Calculated properties

Compound; System; Functional; Remark; Change in surface-normal dipole per cell at the TS vs. the pre-reaction surface (outward positive) [e Å]
uncovered Cu2O (111) crystal face; etch step CH2F2(g) → CH2F (on 1 Cu) + F (on 1 Cu), with the surface's Cu-Cu and Cu-Cu formed (CH2F2 breaking its C-F bond), simulation cell of 1.24 nm²; r2SCAN+rVV10; "the saddle covers only a later part of the step; the surface is metastable, as it has a lower form"; 0.03